## fcc Cu(111) on top of orthorhombic Ca₃GeO(121)
r2SCAN+rVV10 with HSE06 band edges results
remark: this method failed a lab check: a barrier's change between two metals on one substrate
electron barrier: 0.980 eV
hole barrier: -0.370 eV

## cubic ScAl₃(100)/rhombohedral RbDyS₂(101̄1) stack, lattice match 3
r2SCAN+rVV10 results
remark: this method failed a lab check: work of separation
work of separation: 0.557 J/m²